Calculated properties

PdSb2 (Pa-3) was studied in optB88-vdW, where its density of states within about 0.4 eV of the Fermi level equals 0.395 states/eV per atom.

FePd6Au (P4/mmm) was studied in revTPSS, where its density of states within about 0.2 eV of the Fermi level equals 0.930 states/eV per atom, its spin polarisation near the Fermi level equals -36.60 % and its largest spin moment on one atom equals 3.348 μB.

Within PBE+D3(BJ), ordered In0.25Ga0.75Te (P3m1) is found to have a shear modulus (Hill average) of 16.88 GPa, a Young's modulus (Hill average) of 41.64 GPa, an elastic constant C11 of 66.14 GPa, an elastic constant C12 of 19.38 GPa and an elastic constant C13 of 11.62 GPa.

A sheet of BiSbTe3 was studied in PBE+D3, where its ionization potential equals 5.1 eV.

Within PET-OMat-S+D3(BJ) (machine-learned potential), In3P2As (Cm) is found to have a shear modulus (Hill average) of 28.81 GPa and a Young's modulus (Hill average) of 74.61 GPa.

Ge3SSe2 (Immm) was studied in PET-MAD-S 1.6 (machine-learned potential), where its formation energy equals -0.1 eV/atom.

RuCoPtAl3 (P4mm) was studied in PBE, where its volume equals 13 Å³/atom.

ordered In0.25Ga0.75P (Cm) was studied in PBEsol, where its transverse speed of sound in a polycrystal equals 3.219 km/s and its elastic Debye temperature equals 383.8 K.

Within optB88-vdW, MgCd2ZnTe4 (Cm) is found to have an electron effective mass of 0.09 m_e.

A sheet of WMoO6 (-2% biaxial strain in its plane) was studied in GLLB-SC, where its calculated band gap equals 2.4 eV.

Within r²SCAN, γ-MoC (P-6m2) (+2.25% [1-100]/[11-20] shear strain) is found to have a density of states within about 0.2 eV of the Fermi level of 0.196 states/eV per atom, a mean Fermi velocity of 5.819 10⁵ m/s, an energy relative to the unstrained cell of 3.370 meV/atom and a shear stress of 4.646 GPa.

Within PBE, Ca2AlTaO6 (P4/mmm) (remark: doubtful) is found to have a hole mass (harmonic mean over directions) of 1.196 m_e.

Within PBE, Sr3Al2Sn2 (Immm) is found to have a density of states within about 0.2 eV of the Fermi level of 0.311 states/eV per atom.

beta-Zn2V2O7 (C2/m) (+3% biaxial strain in the (010) plane) was studied in AM05+U, where its hole mass (harmonic mean over directions) equals 1.675 m_e.

Within PET-OMAD-S+D3(BJ) (machine-learned potential), Ba3TiO5 (I4/mcm) (+0.5% equibiaxial strain in (110)) is found to have a volume of 17 Å³/atom.

rock-salt NaF (Fm-3m) was studied in PBE0, where its calculated smallest direct gap equals 9.179 eV. Experimentally, it has a band gap of 11.6 eV (NaCl structure).